Simulation summary

| compound | case | theory | remark | reactant adsorption energy (negative if bound) [eV] |
|---|---|---|---|---|
| α-cristobalite SiO2(101) with 4.9 single silanols per nm² | reaction In-O-H* + SiH3(NiPr2) → In-O-SiH3* + HNiPr2 (next cycle's ligand exchange; following O-H* + InMe3 → O-InMe2* + CH4 and then O-InMe2* + H2O → O-InMe(OH)* + CH4 and then O-InMe(OH)* + H2O → O-In(OH)2* + CH4; the grafted In is bonded to one O and one OH of the surface), 1.63 nm² cell | HSE06-D3(BJ)//r2SCAN+rVV10 with a ωB97M-V cluster correction | not checked against measurements; the starting surface has a lower form | -0.59 |